With RPBE//r2SCAN+rVV10, we obtain for the reaction O(surface) + 1/2 S2(g) → S(surface) + 1/2 O2(g) on initially bare wurtzite ZnO(10-10) after replacing 4.5 O per nm² with S (1.34 nm^2 surface supercell) (remark: not checked against measurements) a mean reaction energy (from zero up to this coverage) of 0.66 eV.